When the sodium lithium niobium telluride NaLiNb$_{2}$Te$_{4}$ (space group P$\bar{3}$m1) (in the unit cell of NaLiNb$_{2}$Se$_{4}$) is calculated with PBEsol, the mean nearest-neighbour (NN) spacing is 2.657 Å and the average distance from the Te site to its 6 nearest neighbors is 2.690 Å.
We ran PBEsol on CaV4O10 (space group Pmm2) (spins ferromagnetic) and found that its DOS within ~0.4 eV of E$_{F}$ is 0.269 states/eV per atom, its DOS spin polarization near E$_{F}$ is 77.10 % and its maximum local spin moment is 0.650 Bohr magnetons.
We ran HSE06+D3 on NaHS (space group P4/nmm) and found that its absorption edge at α = 10 μm⁻¹ is 5.107 eV, its reflectivity R(λ = 589 nm) is 7.052 %, its index of refraction at 589 nm is 1.723, its k at 589 nm is 0.000, its index of refraction at 193 nm is 2.283 and its k at 193 nm is 0.266.
We ran LDA on the Fe-Ni compound FeNi$_{5}$ (space group Pmmm) and found that its net spin moment is 0.94 Bohr magnetons per atom.
We ran r²SCAN+SOC on the lanthanum indium oxide La$_{2}$InO$_{2}$ (space group I4/mmm) (+1.6% biaxial strain parallel to (001)) and found that its strain energy per atom is 3.453 meV atom⁻¹ and its avg. in-plane stress (+ = tension) is 0.914 GPa.
We ran rev-vdW-DF2 on the copper rhenium oxide CuReO$_{4}$ (space group I4$_{1}$cd) and found that its theoretical minimum direct band gap is 1.583 eV.
When the indium gallium aluminum nitride In$_{6}$GaAlN$_{8}$ (space group P3m1) (-1.2% biaxial strain parallel to (0001)) is calculated with r2SCAN, the cell parameter a is 6.803 Å, the c-axis lattice parameter is 5.623 Å, the ρ is 6.615 g cm⁻³, the mean nearest-neighbour (NN) spacing is 2.000 Å, the shortest N–neighbor distance in the first coordination shell is 1.882 Å and the largest N–ligand distance in the first coordination shell is 2.173 Å.
We ran EAM (force field) on the Au-Cu compound Au$_{3}$Cu$_{2}$ (space group R$\bar{3}$m) and found that its second-order elastic constant C$_{44}$ is 29.84 GPa, its Poisson's ratio (Voigt–Reuss–Hill average) is 0.407, its v$_{L}$ (polycrystal) is 3.543 km/s, its shear sound speed (polycrystalline) is 1.401 km/s and its Debye temperature from elastic wave velocities is 190.6 K.